Simulation summary

When the reaction Ca-O + NH3 → Ca-NH2 + H-O of one molecule with one Ca-O bond in vitreous CaMgSi$_2$O$_6$ (at one 2.36 Å bond picked as typical, with the attacked Ca bonded to 6 O, and the leaving O to 1 Si, 1 Mg and 1 Ca at angles of 104° and 129° to the bond, in the product) is calculated with r2SCAN+rVV10 (remark: a learned potential made the glass; other bonds change too; the attacked bond doesn't fully break), the Bader charge of the attacked Ca is 1.63 e, the Bader charge of the leaving O is -1.53 e, the Bader charge of the molecule's N is -1.59 e and the Bader charge of the transferred H is 0.67 e.